Simulation summary

cobalt metal (Co) (P6$_3$/mmc, no. 194), [0001] step on the (10$\bar{1}$0) surface, (6$\bar{1}$$\bar{5}$0) vicinal slab, no reconstruction, step height 1 layer, terrace width 13.5 Å, short first interlayer spacing on the terrace, second-lowest-energy step-edge termination (PBEsol), minimum coordination number 5 at Co | PBEsol | reduction in step energy per period due to relaxation 126 meV | total coordination deficit per step period relative to the terraces (r$_{cut}$ = 2.92 Å) 5 | repeat distance along the step 3.96 angstrom | h$_{step}$ 2.13 angstrom
platinum (Pt) (Fm$\bar{3}$m, no. 225), type-B ledge (close-packed, with a triangular microfacet as its riser) on the (111)-oriented surface, non-reconstructed (553) vicinal slab, 1 ML step height, 10.4 Å terrace width | PBEsol | reduction in step energy per period due to relaxation 292 meV | total coordination deficit per step period relative to the terraces (r$_{cut}$ = 3.32 Å) 2 | repeat distance along the step 2.77 angstrom | h$_{step}$ 2.26 angstrom